With WC, we obtain for the (10-10) surface of SiO2 (R32) (4.6 Å film) (remark: doubtful: it includes the strain energy of another functional's geometry) a specific surface energy of 1.1 J m⁻². As measured, SiO2 (quartz, P3121) has a surface energy of 1.03 J/m² (single crystal, (10-10) face, fracture surface energy).

With MACE-MPA-0 (machine-learned potential), we obtain for the (100) As$_{2}$Ga$_{2}$HfTi surface (C2, monoclinic) (6.7 Å film) a specific surface energy of 1.1 J m⁻².

Calculations on O$_{6}$Pb$_{2}$SnTi (I4mm, tetragonal) with DFT-PBE yield an average electronic part of the relative permittivity of 5.721, a static refractive index n(0) averaged over directions of 2.392 and an optical birefringence (extraordinary minus ordinary) of -0.085.

With optB88-vdW, we obtain for Zr3Cu3AuPb2 (P-62m) a density of electronic states g(E) within roughly 0.4 eV on either side of the Fermi level of 0.460 states/eV per atom.

With DFT-PBEsol, we obtain for the (10$\bar{1}$1) Ag$_{4}$Te$_{3}$ surface (R$\bar{3}$m, rhombohedral) (3.6 Å film) a workfunction of 5.4 eV.

Calculations on the (010) Ge$_{2}$N$_{2}$O surface (Cmc2$_{1}$, orthorhombic) (5.8 Å film) with HSE06@PBE yield a computed E$_{g}$ (direct) of 2.765 eV.

Calculations on a (110) slab of MgO (magnesium oxide) (about 10 Å thick, with Zn for the outermost Mg) with DFT (r2SCAN) yield an electron affinity (EA) of 4.3 eV.

With DFT-PBEsol, we obtain for the (10-10) surface of HfRe2 (P63/mmc) (9.0 Å film) an average nearest-neighbor distance ⟨d$_{NN}$⟩ of 2.660 Å, a slab thickness between the outermost nuclei of 7.286 Å and a shortest nearest-neighbor distance of 2.483 Å.

Calculations on S$_{2}$SeTeZn$_{4}$ (P$\bar{4}$2m, tetragonal) with SCAN yield a heat of formation of -0.8 eV per atom.

Calculations on a sheet of W4S3O5 (Cm) (1 layer) with PBE+D3(BJ) (remark: doubtful) yield a valence band maximum below the vacuum level of 5.3 eV.

With HSE06@PBE, we obtain for a 2D slab of ordered Mg$_{0.5}$Zn$_{0.5}$Cl$_{2}$ (C2/m, monoclinic) (4 layers) a computed E$_{g}$ (direct) of 5.979 eV.

Calculations on Cu$_{2}$Pt (P$\bar{3}$m1, trigonal) with DFT-PBE yield a density of electronic states g(E) within roughly 0.2 eV on either side of the Fermi level of 0.371 states/eV per atom and an avg. Fermi velocity v$_{F}$ of 8.055 10⁵ m/s.